DFT results

We ran HSE06 with spin-orbit coupling on 1T-TiSe2 and found that its k-space distance between the Weyl points nearest EF (HSE06) is 0.00 Å⁻¹ and its log10 conduction-band electron density (cm⁻³, HSE06, T = 300 K) is 20.0.

We ran HSE06 with spin-orbit coupling on Bi2 O2 Te1 (I4/mmm) and found that its k-space distance between the Weyl points nearest EF (HSE06) is 0.00 Å⁻¹ and its log10 conduction-band electron density (cm⁻³, HSE06, T = 300 K) is 18.5.